First-principles data

AM05 predicts that the Co(Pt) defect in monoclinic Pt4Cu3Al [C2/m] (1-in-16 replacement) (remark: doubtful: it includes the strain energy of another functional's geometry) has an energy of substitution of 1.3 eV. HSE06 gives the orthorhombic Sc3MnC3(001) surface [Cmcm] (7.0 Å thick film) a calculated band gap of 0.0 eV. BEEF-vdW gives a neutral Ir vacancy in IrPd3 [I4/mmm] (32-atom cell) an electronic density of states near the Fermi level (within about 0.4 eV) of 1.479 states/eV per atom. GAM gives Mo substituting for Ti in Ba2TiFeO6 [Fm-3m] (1 in 4) (remark: doubtful: it includes the strain energy of another functional's geometry) an energy of substitution of 0.1 eV. HSE06 predicts that the neutral N(i) defect in orthorhombic Sc5InN6 [Pmmm] (48-site supercell, all Δμ = 0 relative to the elemental phases) (remark: doubtful: it includes the strain energy of another functional's geometry) has a formation energy of 4.0 eV. PBEsol predicts that orthorhombic ZrNbFe2P2 [Pmn2_1] has a V/N of 13 Å³ per atom. r2SCAN gives the rhombohedral Pt3Ni(11-20) surface [R-3m] (6.8 Å thick film) a degree of spin polarisation around EF of 5.05 % and a largest single-site spin moment (m_max) of 1.278 μ_B. PBEsol predicts that Tl3SbAs2Te6 [C2/m] (remark: doubtful: it relaxed to a cell whose proportions differ from the given one's by over 8%) has an enthalpy of formation of -0.1 eV per atom. r2SCAN+D3(BJ) predicts that the As(Te) defect (site 2 of 2) in monoclinic Pt2SSe2Te [Pm] (1-in-4 replacement) has a unit-cell parameter a of 5.063 Å, a lattice parameter b of 3.756 Å, a c lattice constant of 13.03 Å, a ⟨dNN⟩ (dopant site, 3-fold coordination) of 2.500 Å and a change in average atomic volume of -3.195 %. HSE03 predicts that the (311) surface of L12 FePd3 [Pm-3m] (5.8 Å film) (remark: doubtful: it includes the strain energy of another functional's geometry) has a γ_surf of 1.6 J/m^2. r2SCAN predicts that cubic ScMnFe4 [F-43m] has an electronic density of states near the Fermi level (within about 0.4 eV) of 1.119 states/eV per atom, a degree of spin polarisation around EF of -59.91 % and a largest single-site spin moment (m_max) of 3.845 μ_B. r2SCAN predicts that the Se(As) defect in monoclinic In4NP2As [Pm] (1-in-4 replacement) has an energy of substitution of -1.0 eV.